compound & space group & system & method & total magnetic moment per atom [μB/atom] & observed \\
\hline
CaMn$_2$NP & Cmcm & - & r2SCAN-L & 0.49 & - \\
Eu$_2$ZnH$_6$ & P$\bar{3}$m1 & - & HSEsol & 1.56 & - \\
WCo$_2$Pt & I4/mmm & external pressure of 5 GPa & WC & 0.00 & - \\
Zr$_2$MnPt$_9$ & P4/mmm & - & r2SCAN+SOC & 0.41 & - \\
Ni$_3$Fe & I4/mmm & at the lattice parameters of Ni$_3$Sn & rVV10 & 1.17 & unstrained Fe0.25Ni0.75 (Pm-3m): saturation moment per atom 1.22 μB (single crystal, 300 K, atomically ordered, volume magnetization) \\
CrFeB$_4$ & P6/mmm & - & r2SCAN+SOC & 0.50 & - \\
Cs$_2$MnF$_6$ & P$\bar{3}$m1 & (0001)-plane biaxial strain: -1% & r²SCAN & 0.33 & - \\
Hf5Fe4Al & P4/mmm & - & HSE06 & 0.14 & - \\